Computed values

Compound, Symmetry, Method, DFT band gap change on transformation to the α-NaFeO₂-type structure [eV], ΔV/V_0 (original phase → α-NaFeO₂ type) [%]
Bi₂AlIn, I4̄2d, the relaxation of a second structure type (r²SCAN+rVV10), 0.00, -19.4
chalcopyrite CaGeN₂, -, the relaxation of a second structure type (r²SCAN), -1.07, -14.6
CuHgTe2, I-42d, the relaxation of a second structure type (r²SCAN+rVV10), 0.00, -18.1